Calculated properties

Task: estimate the HSE06 result for Zr$_{2}$Pt$_{2}$GaSb in I$\bar{4}$2d (under 4 GPa).
Answer: lowest optical phonon at the zone centre (negative if imaginary) 105.8 cm⁻¹

Task: estimate the r2SCAN+D3(BJ) result for HfSSe in P3m1 (at 0.5 GPa).
Answer: lowest optical phonon at the zone centre (negative if imaginary) 20.05 cm⁻¹

Q: What does PBEsol give for NiIn2 in P4/mmm?
A: The lowest optical phonon at the zone centre (negative if imaginary) is 77.84 cm⁻¹.

Task: estimate the PBEsol result for zinc metasilicate (ZnSiO$_{3}$) in P$\bar{1}$.
Answer: lowest optical phonon at the zone centre (negative if imaginary) 76.43 cm⁻¹, mean electronic relative permittivity 3.003 and long-wavelength refractive index (mean over directions) 1.733
Experimentally, ZnSiO3 (amorphous) has a refractive index of 1.65 (at 589 nm).

Task: estimate the MACE-MPA-0+D3(BJ) (machine-learned potential) result for TiNBr in R-3m (-3% uniaxial strain along [11-20]).
Answer: lowest optical phonon at the zone centre (negative if imaginary) 65.82 cm⁻¹

Task: estimate the SOGGA result for Cd$_{2}$Sn$_{2}$BiAs$_{3}$ in C2.
Answer: lowest optical phonon at the zone centre (negative if imaginary) 28.27 cm⁻¹

Q: What does PET-OMat-S (machine-learned potential) give for WCo$_{3}$Al$_{2}$ in P4/mmm (-0.75% isotropic strain within the (001) plane)?
A: The lowest optical phonon at the zone centre (negative if imaginary) is 123.3 cm⁻¹.

Q: What does r2SCAN+D3(BJ) give for Sn$_{2}$GeSSe$_{5}$ in P3m1 (shear strain of +1.8% between the [11$\bar{2}$0] and [1$\bar{1}$00] directions)?
A: The lowest optical phonon at the zone centre (negative if imaginary) is 17.88 cm⁻¹.

Task: estimate the r²SCAN result for Rb$_{4}$Na$_{2}$AsP in P$\bar{6}$m2.
Answer: lowest optical phonon at the zone centre (negative if imaginary) 47.26 cm⁻¹

Task: estimate the PBEsol result for In3GaSbAs3 in Amm2.
Answer: lowest optical phonon at the zone centre (negative if imaginary) 38.99 cm⁻¹

Task: estimate the r²SCAN result for Mg2ZnC3N6 in C2/m (at 16 GPa).
Answer: lowest optical phonon at the zone centre (negative if imaginary) 157.1 cm⁻¹, mean electronic relative permittivity 3.845 and long-wavelength refractive index (mean over directions) 1.961

Q: What does Stillinger-Weber (force field) give for Cd$_{2}$Zn$_{2}$S$_{3}$Te in R3m (-3% biaxial strain in (0001), no Poisson relaxation)?
A: The lowest optical phonon at the zone centre (negative if imaginary) is 50.96 cm⁻¹.

Q: What does PET-OMat-S (machine-learned potential) give for Sc2PtAg in P4/mmm?
A: The lowest optical phonon at the zone centre (negative if imaginary) is 71.60 cm⁻¹.

Task: estimate the r2SCAN+D4 result for Li$_{3}$H$_{3}$As$_{2}$ in Pm.
Answer: lowest optical phonon at the zone centre (negative if imaginary) -216.8 cm⁻¹, mean electronic relative permittivity 4.492 and long-wavelength refractive index (mean over directions) 2.119

Task: estimate the PET-MAD-S 1.6 (machine-learned potential) result for Cd$_{2}$Sn$_{2}$SSe$_{2}$Te in Pmm2 (at the lattice parameters of Sn$_{2}$Pb$_{2}$SSe$_{2}$Te).
Answer: lowest optical phonon at the zone centre (negative if imaginary) -82.73 cm⁻¹

Q: What does rVV10 give for HfSn$_{2}$Se$_{6}$ in P$\bar{3}$m1?
A: The lowest optical phonon at the zone centre (negative if imaginary) is 16.96 cm⁻¹.

Task: estimate the LDA result for Ag$_{2}$GaBS$_{4}$ in I$\bar{4}$.
Answer: lowest optical phonon at the zone centre (negative if imaginary) 34.25 cm⁻¹

Q: What does r²SCAN give for HfTiMoCu in P4mm (at the lattice parameters of HfTiMoPd)?
A: The lowest optical phonon at the zone centre (negative if imaginary) is 97.47 cm⁻¹.

Q: What does PET-OMat-S (machine-learned potential) give for V5Mo in C2/m?
A: The lowest optical phonon at the zone centre (negative if imaginary) is 167.2 cm⁻¹.

Task: estimate the PBEsol result for MgHg$_{5}$S$_{2}$Te$_{4}$ in P3m1.
Answer: lowest optical phonon at the zone centre (negative if imaginary) 12.84 cm⁻¹

Q: What does PBEsol give for CuGe2Sb3 in Imm2 (remark: metallic, and in good metals electrons carry most of the heat; the lattice part leaves out scattering by electrons, so may be too high)?
A: The lowest optical phonon at the zone centre (negative if imaginary) is 48.94 cm⁻¹, the mean lattice thermal conductivity at 300 K is 13.58 W/(m K) and the mean lattice thermal conductivity at 300 K with a single isotope of each element is 13.89 W/(m K).

Task: estimate the r²SCAN result for ScZnRhO$_{4}$ in Imma (-0.75% isotropic strain within the (100) plane).
Answer: lowest optical phonon at the zone centre (negative if imaginary) 124.4 cm⁻¹

Task: estimate the HSE12s result for molybdenum diphosphide (MoP$_{2}$) in Cmc2$_{1}$ (-1.5% uniaxial deformation along [100]).
Answer: lowest optical phonon at the zone centre (negative if imaginary) 229.4 cm⁻¹

Q: What does rVV10 give for GaAg$_{3}$ in Pm$\bar{3}$m?
A: The lowest optical phonon at the zone centre (negative if imaginary) is 80.35 cm⁻¹.

Q: What does HISS give for CsCl-type RhIn in Pm-3m (-1.6% biaxial strain in the (110) plane)?
A: The lowest optical phonon at the zone centre (negative if imaginary) is 172.2 cm⁻¹.

Task: estimate the PBEsol result for Pt$_{2}$Ni$_{4}$Al$_{3}$Ge$_{3}$ in I4/mmm.
Answer: lowest optical phonon at the zone centre (negative if imaginary) -48.05 cm⁻¹

Task: estimate the PBEsol result for SrPdO$_{3}$ in P6$_{3}$mc.
Answer: lowest optical phonon at the zone centre (negative if imaginary) -119.5 cm⁻¹, mean electronic relative permittivity 5.672 and long-wavelength refractive index (mean over directions) 2.382

Task: estimate the r²SCAN result for Pb$_{4}$SnS$_{3}$Se$_{2}$ in Imm2 (-3% isotropic strain within the (100) plane).
Answer: lowest optical phonon at the zone centre (negative if imaginary) -103.3 cm⁻¹

Q: What does PBEsol give for RbLiZnF6 in P312 (+0.75% uniaxial strain along [0001])?
A: The lowest optical phonon at the zone centre (negative if imaginary) is 62.74 cm⁻¹.

Q: What does HSE06 give for L11 PtCu (+1.5% isotropic strain within the (11$\bar{2}$0) plane)?
A: The lowest optical phonon at the zone centre (negative if imaginary) is 96.67 cm⁻¹.

Task: estimate the PET-OMat-S (machine-learned potential) result for ordered Mg$_{0.5}$Hg$_{0.5}$Se in I$\bar{4}$2d (-1% uniaxial deformation along [001]).
Answer: lowest optical phonon at the zone centre (negative if imaginary) 29.88 cm⁻¹

Task: estimate the LDA result for antiperovskite Ca$_{3}$SnO in Pm$\bar{3}$m.
Answer: lowest optical phonon at the zone centre (negative if imaginary) 126.1 cm⁻¹